Calculated properties

We ran rev-vdW-DF2 on the reaction Al(CH3)(Cp)* → Al(Cp)* + CH3* on Al/Ir-terminated IrAl(110) (remark: this method puts whole depositions too far uphill) and found that its energy of reaction with all species adsorbed separately is 0.50 eV. We ran r2SCAN+rVV10//rev-vdW-DF2 on the reaction Si2H6* → 2 SiH3* on Si-terminated tetragonal MoSi2(112) (remark: not checked against measurements) and found that its energy of reaction with all species adsorbed separately is -1.45 eV.